[DFT (PBEsol)] Ti2TaNb8, (001)-oriented slab, thickness t ≈ 12 Å (ordered-cell indices): density of states within about 0.2 eV of the Fermi energy = 1.483 states/eV per atom
[DFT (PBEsol)] IrRhNi2 in I-4m2, (100) surface, 7.2 Å film: density of states within about 0.2 eV of the Fermi energy = 1.641 states/eV per atom
[DFT (r2SCAN)] tetragonal Ba2MoO4 in I4/mmm, #139: density of states within about 0.2 eV of the Fermi energy = 0.391 states/eV per atom
[hybrid DFT (HSE06)] hexagonal TaMo3C2N2 in P-6m2, #187, (11-20)-oriented surface, slab thickness = 4.3 Å: density of states within about 0.2 eV of the Fermi energy = 0.379 states/eV per atom